mBEEF predicts that IrAg$_2$Zn$_8$ in Immm has a DOS within ~0.4 eV of E$_F$ of 0.253 states/eV per atom.
GAM gives Nb$_8$N in P4$_2$/mnm a DOS within ~0.4 eV of E$_F$ of 0.917 states/eV per atom.
r2SCAN meta-GGA gives substitutional Pb on the Sn site in D019 Ti$_3$Sn in P6$_3$/mmc (1/6 substitution) a DOS within ~0.4 eV of E$_F$ of 1.114 states/eV per atom.
r2SCAN+rVV10 predicts that Y substituting for La (3-fold site) in La5Pt2Sn in Fmmm (1 in 20) has a DOS within ~0.4 eV of E$_F$ of 0.909 states/eV per atom.
r2SCAN meta-GGA predicts that a neutral vacant Pd site in PdAu$_3$ in Pmm2 (32 atoms per supercell) has a DOS within ~0.4 eV of E$_F$ of 0.331 states/eV per atom.
optB86b-vdW gives a neutral Al-on-Sc antisite in ScTiAl$_6$ in P4/mmm (32 atoms per supercell) a DOS within ~0.4 eV of E$_F$ of 0.439 states/eV per atom.
HISS predicts that a neutral interstitial C atom in CoNi$_2$Sb in P4/mmm (32 atoms per supercell) has a DOS within ~0.4 eV of E$_F$ of 0.360 states/eV per atom.
MS-PBEl gives substitutional W on the Sc site in ScAg$_3$Zn$_2$ in P6$_3$/mmc (1/6 substitution) a DOS within ~0.4 eV of E$_F$ of 0.469 states/eV per atom.
DFT (PBEsol) predicts that Ta$_2$NbN$_3$ in P6$_3$/mmc has a DOS within ~0.4 eV of E$_F$ of 0.273 states/eV per atom.
DFT (PBEsol) predicts that Pd$_5$Ni in C2/m has a DOS within ~0.4 eV of E$_F$ of 1.546 states/eV per atom, a spin polarisation in the vicinity of the Fermi level of -35.82 %, a G$_{VRH}$ of 67.26 GPa, a polycrystalline Young's modulus (Hill) of 181.8 GPa, a largest single-site spin moment (m$_{max}$) of 0.972 Bohr magnetons and a VRH Poisson's ratio of 0.351.
r2SCAN meta-GGA predicts that ordered SrZn$_2$Sn$_{0.25}$Ge$_{0.25}$Si$_{1.5}$ in I-42m has a DOS within ~0.4 eV of E$_F$ of 0.170 states/eV per atom and a Sr$_2$Zn$_4$GeSi$_3$–Sr$_2$Zn$_4$SnSi$_3$ mixing energy (P-4m2 endmembers as reference) of 1.193 meV/atom.
HSE06 hybrid DFT predicts that a neutral Fe-on-Nb antisite in Nb2Fe in I4/mmm (27-atom cell) has a DOS within ~0.4 eV of E$_F$ of 0.506 states/eV per atom, a spin polarisation in the vicinity of the Fermi level of 4.84 %, a net spin magnetization integrated over the cell of 11.46 Bohr magnetons and a largest single-site spin moment (m$_{max}$) of 3.199 Bohr magnetons.
HSE06 hybrid DFT predicts that substitutional Te on the P site in LaPd$_4$P$_2$ in P4$_2$/mnm (1/8 substitution) has a DOS within ~0.4 eV of E$_F$ of 0.426 states/eV per atom.
MS1 gives a neutral vacant Sc site (site 1 of 3) in Sc$_5$Te$_8$ in C2/m (26 atoms per supercell) a DOS within ~0.4 eV of E$_F$ of 0.522 states/eV per atom.
HSEsol predicts that Mg$_3$Y$_3$PtCuAl in P3 has a DOS within ~0.4 eV of E$_F$ of 0.585 states/eV per atom.
r2SCAN+rVV10 predicts that substitutional Al on the Co site in ZrTaCo$_4$ in F-43m (1/16 substitution) has a DOS within ~0.4 eV of E$_F$ of 1.054 states/eV per atom, a spin polarisation in the vicinity of the Fermi level of 1.88 %, a net spin magnetization integrated over the cell of 17.74 Bohr magnetons and a largest single-site spin moment (m$_{max}$) of 1.413 Bohr magnetons.